Simulation summary

PBEsol on HSE06 geometries run on hexagonal gallium nitride, S_N-V_Ga pair, charge 0, spin 1, about C1 symmetry, nucleus: Ga with 4 N at 1.93 to 1.97 Å, 1.93 Å from the atom with the most spin (remark: the isotropic part lacks core polarization) finished: isotropic hyperfine parameter a(⁶⁹Ga) = -38.7 MHz, anisotropic part (A∥ − a_iso)/2 of the ⁶⁹Ga hyperfine interaction = 0.67 MHz